First-principles data

| Formula | Space group | System | Theory | Remark | Result | observed |
|---|---|---|---|---|---|---|
| PdAuSn8 | C222 | +1.6% uniaxial strain along [010], other dimensions held | vdW-DF-C09 | doubtful | density of states within about 0.2 eV of the Fermi level 0.428 states/eV per atom | - |
| 2H-SiC | - | - | r²SCAN | doubtful: it includes the strain energy of another functional's geometry | energy of formation -0.35 eV/atom | SiC (phase not stated): formation enthalpy = -65.3 kJ/mol (298 K, marked uncertain) |
| B20 OsSi | - | -2% isotropic strain within the (111) plane | GGA-PBEsol | - | lattice constant a 4.700 Å; density 13.98 g/cm³; mean distance to the nearest neighbour 2.375 Å; shortest distance from Os to its first shell of neighbours 2.365 Å; longest distance from Os to its first shell of neighbours 2.437 Å; strain normal to the (111) plane 1.264 % | unstrained OsSi (FeSi type, P213): density = 13.71 g/cm³; unstrained OsSi (cubic FeSi type, P213): a = 4.729 Å (300 K) |
| ordered Hg0.5Zn0.5Al3 | P4/mmm, no. 123 | +2.4% isotropic strain within the (110) plane | r²SCAN | - | lattice constant a 4.052 Å; lattice constant c 8.303 Å; density 5.219 g/cm³; mean distance to the nearest neighbour 2.791 Å; shortest distance from Zn to its first shell of neighbours 2.791 Å; longest distance from Zn to its first shell of neighbours 2.937 Å | - |